crystal, space group, case, theory, remark, result
bare Co(0001) surface, -, "band of the symmetric C-H stretch of CH2 bonded to C and S (one mode per cell) at the reacting site after the step EtSH → SEt* + H* (EtSH dissociates at a bond to H), simulation cell of 0.8 nm²", r2SCAN+rVV10, the product may have lower forms, mean length of the stretching bonds 1.092 Å; Cartesian force constant between the bond's two atoms (along the bond) 30.5 eV/Å²
NiAl(110) slab with one H atom substituted at the Ni site 2.1 Å below its Al/Ni-terminated surface, -, "H sits at the side of the vacancy, whose formation is included", r2SCAN+rVV10 on rescaled rev-vdW-DF2 geometries, the same calculation in rev-vdW-DF2 missed its lab check on pure metals, "substitution energy (H taken from gaseous ½ H2, Ni returned to ferromagnetic solid Ni) 1.40 eV; segregation energy (from the like site 4.2 Å deep, negative if this site is favored) -0.04 eV"
the gas-phase dissociative electron attachment e⁻ + SiH2FBr → SiH2Br + F⁻, -, -, r2SCAN-D4//ωB97X-D3(BJ), not checked against measurements, thermochemical threshold energy at 0 K 3.06 eV
an isolated pair of neutral S and Cu atoms, -, "lowest electronic state found, spin-unrestricted", scalar-relativistic r2SCAN, -, expectation value of S² (1.1 Å apart) 0.75; expectation value of S² (1.2 Å apart) 0.76; expectation value of S² (1.3 Å apart) 0.76; expectation value of S² (1.4 Å apart) 0.76; expectation value of S² (1.5 Å apart) 0.76; expectation value of S² (1.6 Å apart) 0.76
free pair of neutral hydrogen and krypton atoms, -, "lowest-energy electronic solution found, vs. two non-interacting atoms", scalar-relativistic PBE0, not checked against measurements, interaction energy (0.6 Å apart) 58.07 eV; interaction energy (0.7 Å apart) 35.53 eV; interaction energy (0.8 Å apart) 22.20 eV; interaction energy (0.9 Å apart) 14.32 eV; interaction energy (1 Å apart) 9.633 eV; interaction energy (1.1 Å apart) 6.724 eV
InGaZnO4, P2/m, "Li on Zn's site next to a vacancy of In, with its cations ordered, on the In site with 6 O neighbours at a mean 2.19 Å, net spin 2 μB at charge -2 and 1 μB at charge -3", HISS, "one charge is never the lowest (negative U); the pair isn't bound at some charges; such barriers missed their lab check, and real ones can be far lower", classical capture barrier from the configuration-coordinate curves (electron capture at charge -2) 0.07 eV; Marcus capture barrier (electron capture at charge -2) 0.09 eV; Marcus capture barrier (hole capture at charge -3) 0.09 eV
MoSi2, I4/mmm, "dissolved Cu, rich limits set by the pure elements or spontaneous vacancies, ignoring other compounds", PBEsol on r2SCAN geometries, not checked against measurements; may not be converged with the cell's size; this route is in doubt, "equilibrium activation energy of diffusion as an interstitial, from its most stable site (Mo-rich) 5.74 eV; equilibrium activation energy of diffusion as an interstitial, from its most stable site (Si-rich) 4.96 eV"
F on O's site in amorphous In-Ga-Zn oxide (In:Ga:Zn = 1:3:2), -, "at an O site originally bonded to Ga at 1.82 Å, Ga at 1.88 Å, Zn at 1.94 Å, Fermi level at the conduction band minimum, against ½F2 and ½O2", r2SCAN, "a learned potential made the glass; not checked against measurements; one site in one model; in a larger cell the conduction band may take its electrons; the ion has left its site, so it's more like an interstitial near a neutral vacancy", formation energy (charge -1) 0.31 eV
the reaction 2 Ni(CH2CHCH2)Cp(g) + 4 SiHCl3(g) → Ni2Si(s) + 3 SiCl4(g) + 2 CpH(g) + 2 CH3CHCH2(g), -, -, rev-vdW-DF2, "this method missed its lab check, putting depositions too far uphill", electronic reaction energy -3.57 eV; reaction free energy with each gas at 1 bar (200 °C) -3.95 eV; reaction free energy with each gas at 1 bar (300 °C) -4.08 eV; reaction free energy with each gas at 1 bar (400 °C) -4.19 eV
amorphous In-Zn-O with In:Zn = 1:3, -, "O atom (bonded to 1 In and 3 Zn; 3.32 Å from the defect) at an O vacancy (charge +2; the missing O was bonded to 1 In and 3 Zn; nearest metals In at 2.1 Å, Zn at 2.3 Å, Zn at 2.7 Å, Zn at 3.1 Å and Zn at 3.2 Å)", LAK on r2SCAN geometries, such values missed their lab check; a learned potential made the glass, quadrupole coupling C_Q of ¹⁷O 2.30 MHz
low quartz (SiO2), -, "S-F pair (S_{O}–F_{i}), charge -1, atom: S with 2 Si at 2.03 to 2.30 Å, part of the defect", r2SCAN, -, Bader charge of S (ground state) -1.36 e
Ge, No. 227, "O interstitial at the (111) ISF, charge state 0, relative to its most stable bulk site", PBEsol on rescaled r2SCAN geometries (VASP), not checked against measurements, "site energy (0.1 Å from the fault's middle, beside 2 Ge) -0.106 eV"
β-Ga2O3, -, "F-H pair (F_{O}–H_{i}), charge 0, on the O site with 3 Ga at 1.84 to 1.94 Å, atom: O with 3 Ga at 1.84 to 1.87 Å, 2.3 Å from the defect", HSE06 ΔSCF on r2SCAN geometries, such values missed their lab check, core-level O 1s binding-energy shift (relative to the same site in the perfect crystal) -0.69 eV; core-level O 1s binding-energy shift (relative to the mean over O's sites in the perfect crystal) -0.56 eV
"thermal ALD Al3Sc film grown on the Al/Sc-terminated (111) surface of Al3Sc by dosing Sc(N,N'-dimethylacetamidinate)3 before Al(C2H5)3 in each cycle", -, "doses: 10 Pa for 2 s then 100 Pa for 10 s, with 5 s purges, Me-amd: N,N'-dimethylacetamidinate", a mean-field microkinetic model on RPBE//rev-vdW-DF2 (worse than guessing on published processes), "this model missed its lab check; the precursor already loosens a ligand as it lands; the model has no sink for the precursor's carbon, so any that stays limits growth; no growth of Al3Sc; that may be false, as this functional puts deposition too far uphill; not yet steady", net Al growth per cycle (300 °C) 0.00 atoms/nm²; net Sc growth per cycle (300 °C) 0.00 atoms/nm²; net Al growth per cycle (400 °C) 0.0052 atoms/nm²; net Sc growth per cycle (400 °C) 0.00 atoms/nm²
the sublimation 2 ZnCl2(s) → Zn2Cl4(g), -, "framework structure, space group P21/c, 12 formula units per primitive cell", r2SCAN+rVV10//rev-vdW-DF2, the same calculation in rev-vdW-DF2 missed its lab check on differences between like compounds, static sublimation energy (no vibrations) 216.3 kJ/mol; sublimation enthalpy at 298 K 211.4 kJ/mol
gas-phase reaction Mo(NtBu)2Et2 → Mo(NtBu)2Et + Et, -, -, a collision-limit estimate on PBE0-D3(BJ), not checked against measurements, log10 of an upper bound on the high-pressure rate constant in s⁻¹ (200 °C) -8.0; log10 of an upper bound on the high-pressure rate constant in s⁻¹ (300 °C) -3.1; log10 of an upper bound on the high-pressure rate constant in s⁻¹ (400 °C) 0.3
diamond cubic Si, Fd-3m, Mo on Si's site, HSE06, a charge may not be stable, highest stable charge 0.00 e; lowest stable charge -1 e
theta-Al2O3, C2/m, "Ga migration by the vacancy mechanism, path: the lowest for long-range travel along one line, on Al's site, paired with a vacancy of Al, charge -3", r2SCAN, a rival form or path lies close; not checked against measurements, migration volume (positive if pressure raises the barrier) -0.9 Å³; slope of the migration barrier with tensile biaxial strain in the (001) plane -50 meV/%; slope of the migration barrier with tensile strain under uniaxial stress along [100] 41 meV/%
polar orthorhombic (Pca21) HfO2 with Y on 12.5% of the cation sites and Nb on 12.5% of the cation sites, -, "σ = 0, Hf24Y4Nb4O64 SQS (one configuration), homogeneous P reversal through P4_2/nmc", r2SCAN+rVV10, -, mean travel of the anions relative to the cations 0.569 Å; effective charge of an anion over its travel -1.97 e
amorphous phase of In-Ga-Zn-O with 4:2:3 cation stoichiometry, -, "In atom (bonded to 4 O; 2.71 Å from the defect) at interstitial H (charge +1; as a hydroxyl; nearest metals Zn at 2.4 Å, In at 2.5 Å, Zn at 2.6 Å, In at 2.7 Å and Ga at 3.0 Å)", HSE06 on r2SCAN geometries, "such values missed their lab check, which had only other elements; a learned potential made the glass; the sign means little, as η is near 1", quadrupole coupling C_Q of ¹¹⁵In -242 MHz
free pair of neutral boron and lanthanum atoms, -, "positive sign corresponds to δ+ on La, lowest electronic state obtained", scalar-relativistic r2SCAN, -, dipole moment (0.45 Å apart) 4.47 D; dipole moment (0.5 Å apart) 3.01 D; dipole moment (0.6 Å apart) 1.16 D; dipole moment (0.7 Å apart) -0.26 D; dipole moment (0.8 Å apart) 1.51 D; dipole moment (0.9 Å apart) 3.24 D
gas-phase reaction HfEt → Hf + Et, -, -, r2SCAN-D4//PBE0-D3(BJ), not checked against measurements; spin-orbit coupling is treated only roughly, bond dissociation enthalpy at 298 K 217.9 kJ/mol
"fluorinated monoclinic ZrO2(-111), with 18.0 F per nm²", -, "etch step *ZrF4 + HCl(g) → *ZrF4-Cl + H (on 1 O) (HCl splitting its H-Cl bond), at a site with one Zr that starts bonded to O at 1.97, O at 1.99, O at 2.24, F at 2.02, F at 2.07, F at 2.16 and F at 2.36 Å, 1.33 nm² cell", RPBE//r2SCAN+rVV10, "not checked against measurements; the surface is metastable, as it has a lower form", adsorption energy before reaction (negative if bound) 0.22 eV
Al, No. 225, "exchange of a solute Re atom with a neighboring Al vacancy, hop length 2.83 Å, hop vector (0, 0.5, 0.5) in units of the lattice vectors a, b, c", PBEsol, not checked against measurements; may depend on the cell's size, energy barrier 2.23 eV
reaction MoO2(acac)2(g) + 7/4 BH3(g) → Mo(s) + 7/4 BH2OC(CH3)(CHC(CH3)(O))(g) + 5/4 CO2(g) + 7/4 H2(g), -, acac: acetylacetonate, optB88-vdW//rev-vdW-DF2, "this method missed its lab check, putting depositions too far uphill", electronic reaction energy -1.21 eV; reaction free energy with each gas at 1 bar (200 °C) -2.48 eV; reaction free energy with each gas at 1 bar (300 °C) -2.72 eV; reaction free energy with each gas at 1 bar (400 °C) -2.95 eV
pristine Rh(111), -, "Hf atom (in Cl3Hf; bonded to 3 Cl, and to 3 Rh of the surface) of the adsorbed product of the step HfCl4 → HfCl3* + Cl*, surface concentration Γ = 1.01 nm⁻²", RPBE ΔSCF on r2SCAN+rVV10 geometries, "its lab check passed, but had no case like this; its calibration, in a metal, may not carry over; the product may have lower forms; less sure for a transition metal in a compound", "core-level Hf 4f7/2 binding energy (from the Fermi level, calibrated to one measured line) 15.44 eV"
L10 TiAl(111) with one adsorbed F atom per cell, -, in-plane cell area 111 Å², r2SCAN, not checked against measurements, fraction of reflected electrons that keep their in-plane wavevector 0.70; fraction of electrons reflected into another band 0.04
wurtzite Al0.75Sc0.25N with Si on 6.25% of the cation sites and compensating vacancies on 2.08% of the cation sites, -, "(0001) film at +2% biaxial strain, one quasi-random Al32Sc12Si3N48 cell, single domain", r2SCAN, the same calculation in r2SCAN+rVV10 missed its lab check, "piezoelectric constant d33,f of a clamped film (along its normal) 13.80 pm/V"
gaseous Ni(thd)2, -, "thd: 2,2,6,6-tetramethyl-3,5-heptanedionato", ωB97M-V//PBE0-D3(BJ), spin-contaminated; a ground state's spin is unsure, ground-state spin multiplicity 1
pseudomorphic Mo film on Mg(0001), -, θ = 3 ML, r2SCAN+rVV10, -, work function 4.61 eV; shortest distance from the first layer to substrate Mg 2.91 Å; magnitude of the top layer's Hirshfeld spin moment per atom 0.00 μB; top layer's d-band centre relative to the Fermi level 0.06 eV
β-Si3N4, No. 176, "Ti-vacancy pair (TiSi–VN), defect charge +1, at the N position coordinated by 3 silicon atoms at 1.73 Å", r2SCAN, the vacancy's electrons may be shared out unevenly, Bader charge of Si (one atom 2.2 Å from the defect's centre) 2.30 e; Bader charge of N (one atom 2.2 Å from the defect's centre) -2.01 e; Bader charge of Si (one atom 2.3 Å from the defect's centre) 2.35 e; Bader charge of N (mean over 2 atoms 2.3 Å from the defect's centre) -2.00 e; Bader charge of N (one atom 2.6 Å from the defect's centre) -2.27 e; Bader charge of N (mean over 2 atoms 2.9 Å from the defect's centre) -2.30 e
CH3NHCH2CH2N(CH3)CH3(ads) on CoSi2(111) with Si termination, -, -, detailed balance with unit sticking on rev-vdW-DF2, this method missed its lab check on binding energies, log10 of the desorption rate constant in s⁻¹ (200 °C) 2.2; log10 of the desorption rate constant in s⁻¹ (300 °C) 5.2; log10 of the desorption rate constant in s⁻¹ (400 °C) 7.3